Simulation summary

Crystal, Case, Theory, Nearest-neighbour Si_ads–Co_surf distance [Å], Nearest-neighbour H_ads–Co_surf distance [Å], Longest Cl-Si bond length in the adsorbate [Å], Longest Si-H bond length in the adsorbate [Å]
SiH₂Cl₂ on Co/Si-terminated CoSi(100) with 4.3 preadsorbed PF₃ per nm², simulation cell of 1.17 nm² in the surface plane, rev-vdW-DF2, 2.28, 1.52, 2.11, 1.79